DFT (r2SCAN) gives SrNi4P2 [Cmmm] a volume of 14.9 Å³/atom.
DFT (r2SCAN) predicts that orthorhombic Bi6Zr5Sc5 [No. 38] has a nearest neighbours (Sc–Bi) of 2.91 Å, a nearest neighbours (Zr–Bi) of 2.95 Å and a nearest neighbours (Zr–Zr) of 2.95 Å.
r²SCAN with spin–orbit coupling predicts that V2Mn3Ga [Cmmm] has an orbital moments (spins along a, V) of -0.022 μB and an orbital moments (spins along b, V) of -0.022 μB.
DFT (r2SCAN) gives cubic FeCoNi4S8 [No. 216] an elastic constant (C11) of 121 GPa, an elastic constant (C12) of 69.4 GPa and an elastic constant (C44) of 44.8 GPa.
DFT (r2SCAN) predicts that cubic Fe3MnS4 [No. 215] has a largest spin moment within a sphere of 3.16 μB.
r²SCAN+rVV10 predicts that Rb3NaPa3Se8 [R-3m] has a mean Bader basin volume (Rb) of 29.7 Å³, a mean Bader basin volume (Na) of 9.6 Å³, a mean Bader basin volume (Pa) of 21.8 Å³ and a mean Bader basin volume (Se) of 40.1 Å³.
DFT (r2SCAN) predicts that 9R copper has a mean Bader charge (Cu) of 0.00 e.
DFT (r2SCAN) gives Ba6CuAg3 [P21/m] a states at the Fermi level of 0.67 per eV per atom.
DFT (r2SCAN) predicts that rhombohedral WHf3Ca3N8 [No. 166] has a mean electron effective mass of 0.39 m_e.
DFT (r2SCAN) predicts that BaAg6Se4 [P-6m2] has a states at the Fermi level per eV per atom of its element (Ag 4d) of 0.009, a states at the Fermi level per eV per atom of its element (Ba 5d) of 0.003 and a states at the Fermi level per eV per atom of its element (Se 4p) of 0.036.
r²SCAN+rVV10 predicts that monoclinic IrLa6Se5 [No. 12] has a nearest neighbours (La–Ir) of 2.90 Å and a nearest neighbours (La–Se) of 3.04 Å.
DFT (r2SCAN) gives orthorhombic In5Cu2Ba [No. 71] a plasma frequency of 4.65 eV, a rms Fermi velocity of 7.79 ×10⁵ m/s, a resistivity times mean free path of 18.7 ×10⁻¹⁶ Ω m², a lowest plasma frequency of 4.09 eV, a highest plasma frequency of 5.36 eV and a resistivity times mean free path along best axis of 14.7 ×10⁻¹⁶ Ω m².